Calculated properties

compound & space group & theory & remark & energy of formation [eV per atom] \\
\hline
NaBe4As3 & P4/mmm & DFT (PBEsol) & - & -0.20 \\
tetragonal C1 N3 Ta1 Zr3 & P4mm & DFT (PBEsol) & - & -1.50 \\
CdMg3ZnS2Te3 & Cm & r2SCAN+rVV10 & - & -0.98 \\
Nb2Co3Cu & R-3m & r2SCAN meta-GGA & doubtful: the cells may be in different spin or electronic states, so their differences needn't come from the stated change & 0.06 \\
AgAuNi10 & C2/m & PET-OMat-S (machine-learned potential) & - & 0.11 \\
tetragonal Cs2CdO2 (cesium cadmium oxide) & I4/mmm & DFT-LDA & - & -1.40 \\
rhombohedral Be3CdZn3S7 (beryllium cadmium zinc sulfide) & R3m & r2SCAN meta-GGA & - & -1.00 \\
tetragonal HfTiGe (hafnium titanium germanide) & I4/mmm & SevenNet-l3i5 (machine-learned potential) & - & -0.70 \\
orthorhombic intermetallic WMoRu3Ag3 & Amm2 & DFT-LDA & - & 0.38 \\
monoclinic Sr2SnI6 (strontium tin iodide) & C2/m & optB86b-vdW & doubtful: it includes the strain energy of another functional's geometry & -1.67 \\
orthorhombic ordered Cs0.5Rb0.5LiHgSe2 & Cmm2 & r2SCAN meta-GGA & - & -1.03 \\
orthorhombic F2 H1 Na3 & Immm & r2SCAN+D3(BJ) & doubtful: it includes the strain energy of another functional's geometry & -2.09 \\
tetragonal ordered Cs0.5Na0.5MgSb0.25As0.75 & I4mm & r2SCAN meta-GGA & - & -0.76 \\
tetragonal ordered InAs0.75Sb0.25 & P-4m2 & r2SCAN+SOC & - & -0.34 \\
tetragonal Sr2ScAgO4 (strontium scandium silver oxide) & P4/mmm & MACE-MPA-0+D3(BJ) (machine-learned potential) & - & -2.65 \\
tetragonal intermetallic Zr2TiRh & P4/mmm & DFT (PBEsol) & - & -0.39 \\
rhombohedral Sr2LaRuO6 (strontium lanthanum ruthenium oxide) & R-3 & GAM & not the ground state & -2.04 \\
cubic intermetallic WPdNi4 & F-43m & RPA@PBEsol & doubtful: it includes the strain energy of another functional's geometry & -0.05 \\
tetragonal intermetallic Ca2Rh & I4/mmm & optB88-vdW & - & -0.41 \\
monoclinic CsAgAu2Se2 (cesium silver gold selenide) & C2/m & DFT-LDA & - & -0.38 \\
trigonal TiSnPtSe6 (titanium tin platinum selenide) & P312 & optB88-vdW & - & -0.55 \\
tetragonal Hf1 N2 O1 Zr1 & I4mm & DFT (PBEsol) & - & -2.29 \\
rhombohedral intermetallic CuNiSn4 & R-3m & BEEF-vdW & - & -0.05 \\
trigonal Ge3 S3 Se2 Te1 & P3m1 & r2SCAN+rVV10 & - & -0.19 \\
CaMgAl2 & Fm-3m & DFT (PBEsol) & - & -0.10 \\
trigonal ordered VS1.25Te0.75 & P3m1 & r2SCAN+D3(BJ) & - & -0.81 \\
tetragonal intermetallic MoPd3 & I4/mmm & DFT-LDA & doubtful: it includes the strain energy of another functional's geometry & -0.10 \\
Mg3Sr & Fm-3m & rSCAN & - & -0.02 \\
monoclinic PbTa2O6 (lead tantalum oxide) & C2/m & HSE06 hybrid DFT & - & -2.57 \\
chalcopyrite BeGeN2 & - & PET-MAD-S 1.6 (machine-learned potential) & - & -0.80 \\
CdMg2O3 & P-3m1 & RPA@r2SCAN & - & -2.41 \\
rhombohedral CaCdBr2 (calcium cadmium bromide) & R-3m & DFT (PBEsol) & - & -1.41 \\